Simulation summary

Q: What does DFT (r2SCAN) give for InMnVCl6 [#149]?
A: The formation energy from the elements is -1.46 eV/atom.